Simulation summary

DFT (PBEsol) run on Pb2BiSbTe5 (space group P1) finished: volume per atom = 34 Å³/atom
DFT (PBEsol) run on MoPt2Al4 (space group R-3m, no. 166) finished: volume per atom = 15 Å³/atom
DFT (PBEsol) run on BeCuGaSe3 (space group Cc, no. 9) (remark: doubtful) finished: hole effective mass (harmonic mean over directions) = 0.314 m0
evGW0@PBEsol run on AgSeO3 (space group P21/m) finished: theoretical direct gap E_g,dir = 1.946 eV